First-principles data

crystal	system	functional	remark	result
Hf$_{0.5}$Zr$_{0.5}$O$_2$:(Al,P) in the polar Pca2₁ phase, on 6.25% and 6.25% of cation sites respectively	stress-free, one quasi-random Hf14Zr14Al2P2O64 cell, single domain, axis 1 the long one and 3 along the polarization as counted from fluorite	DFT-LDA	not checked against measurements; uncertain, as one strain is very soft	piezoelectric modulus d$_{31}$ -1.2 pm/V; piezoelectric modulus d$_{32}$ -2.1 pm/V; piezoelectric modulus d$_{15}$ -0.4 pm/V; piezoelectric modulus d$_{24}$ 10.7 pm/V
ZrO$_2$:(Si,Ti) in the polar Pca2₁ phase, on 3.12% and 3.12% of cation sites respectively	stress-free, one quasi-random Zr30SiTiO64 cell, single domain, axis 1 the long one and 3 along the polarization as counted from fluorite	r2SCAN+rVV10	not checked against measurements; the polar phase is strongly distorted	piezoelectric modulus d$_{31}$ 5.2 pm/V; piezoelectric modulus d$_{32}$ -6.9 pm/V; piezoelectric modulus d$_{15}$ -2.3 pm/V; piezoelectric modulus d$_{24}$ 19.8 pm/V
wurtzite ZnO with 25% Na and 25% In on the cation sublattice	stress-free, one quasi-random Zn24Na12In12O48 cell, single domain	HSE	the same calculation in r2SCAN+rVV10 missed its lab check; uncertain, as one strain is very soft	piezoelectric modulus d$_{31}$ -14.4 pm/V; piezoelectric modulus d$_{15}$ -11.8 pm/V
wurtzite GaN with 25% Ca and 12.5% Nb on the cation sublattice	stress-free, one quasi-random Ga30Ca12Nb6N48 cell, single domain	DFT-LDA	the same calculation in r2SCAN+rVV10 missed its lab check	piezoelectric modulus d$_{31}$ -5.2 pm/V; piezoelectric modulus d$_{15}$ -9.7 pm/V